Computed values

According to r²SCAN+rVV10, FeSb8(BF4)7F36 (space group Cm) (remark: the magnetic order is undecided) has a total magnetic moment per atom of 0.06 μB per atom. At the r²SCAN level, GaSbO4 (space group P2/c) shows a V/N of 10.6 A^3/atom. At the r²SCAN+rVV10 level, a (102)-oriented surface of Ta2Co2AlSb (tantalum cobalt aluminum antimonide) (space group I-42d) (spin-unpolarized) shows an E_surf of 2.75 J/m^2. According to r²SCAN, intermetallic Ti17Ir18Sn (space group P4/mmm) has a theoretical density of 13.53 g/cm³, an energy relative to competing phases of 20 meV/atom, a crystal binding energy relative to isolated atoms of 6.78 eV per atom and a DOS(EF) of 0.63 per eV per atom. At the HSE06, with the vacuum from r²SCAN+rVV10 level, a (01-12)-oriented surface of CuAlF6 (copper aluminum fluoride) (space group R-3) shows a HSE06 electron affinity of the most stable surface of 9.57 eV. At the r²SCAN level, Sc27GeN24 (space group P4/mmm) shows a formation enthalpy of -2.05 eV per atom. According to HSE, BeHgGe2As4 (space group I-4) has a calculated E_gap of 0.89 eV. According to HSE, Ba2SrSiO5 (space group I4/mcm) has a V/N of 16.1 A^3/atom. At the r²SCAN level, SrYSc4Ga2Si2S2 (space group Cmcm) shows a formation enthalpy of -1.21 eV per atom. At the r²SCAN level, ZrTi3Si2 (zirconium titanium silicide) (space group Fmm2) shows a formation enthalpy of -0.70 eV per atom. According to the study of adsorption in HSE06 (starting from r²SCAN+rVV10's structures), a (001)-oriented surface of stannite Cu2CdSnS4 (space group I-42m) has a hybrid-DFT (HSE06) adsorption energy for *O of 2.66 eV, a hybrid-DFT (HSE06) adsorption energy for *S of 1.35 eV and a HSE06 adsorption energy of O relative to that of S of 1.30 eV. At the r²SCAN level, kagome FeSn (space group P6/mmm) shows a bulk modulus K of 95 GPa.